First-principles data

Compound  Case  Functional  Remark  Result
amorphous InGaZnO4  reaction Zn-O + HF → Zn-F + H-O of one molecule with one Zn-O bond, at one 1.99 Å bond picked as typical, with the attacked Zn bonded to 4 O, and the leaving O to 3 Zn and 1 In at angles of 107°, 108° and 126° to the bond, in the product  r2SCAN+rVV10  a learned potential made the glass; other bonds change too; the molecule falls apart with no barrier  r(Zn_attacked–O_leaving) 2.80 angstrom; Zn–F distance (attacked atom to the molecule's F) 2.11 angstrom; separation between the incoming molecule's F and the transferred H 1.58 angstrom; d(O_leaving–H_transferred) 0.98 angstrom
a-Zn₂SiO₄  reaction Zn-O + H2O → Zn-OH + H-O of one molecule with one Zn-O bond, at one 1.96 Å bond picked as typical, with the attacked Zn bonded to 4 O, and the leaving O to 1 Si and 2 Zn at angles of 113° and 121° to the bond, in the product  r2SCAN+rVV10  a learned potential made the glass; other bonds change too  r(Zn_attacked–O_leaving) 2.67 angstrom; Zn–O distance (attacked atom to the molecule's O) 1.90 angstrom; separation between the incoming molecule's O and the transferred H 2.73 angstrom; d(O_leaving–H_transferred) 0.99 angstrom